At the r²SCAN level, a (100)-oriented cubic FeNiSb<sub>6</sub> surface [Pn-3] (spin polarization neglected) shows a surface energy per unit area of 0.8 J/m^2.
According to r2SCAN+rVV10, a (320)-oriented orthorhombic MgBeSe<sub>2</sub> surface [Pna2<sub>1</sub>] has a surface energy per unit area of 0.6 J/m^2.
According to r²SCAN, a (111)-oriented tetragonal MgCoGa<sub>2</sub> surface [I4/mmm] (remark: perhaps lowered by a distortion) has a surface energy per unit area of 0.6 J/m^2.
According to r2SCAN+rVV10, a (10-10)-oriented trigonal Cu<sub>3</sub>VTe<sub>4</sub> surface [P3m1] has a surface energy per unit area of 0.3 J/m^2.